Computed values

compound & space group & theory & size of the H NMR quadrupolar coupling CQ [MHz] & highest H NQR frequency [MHz] & zz component of the Se electric-field-gradient tensor in its principal axis system [×10²¹ V/m²] & Se-site field-gradient asymmetry parameter & zz component of the S electric-field-gradient tensor in its principal axis system [×10²¹ V/m²] & S-site field-gradient asymmetry parameter \\
\hline
Cs4(SH)2Se & I4/mmm, no. 139 & r²SCAN+rVV10 & 0.130 & 0.097 & 0.28 & 0.00 & 17.8 & 0.00 \\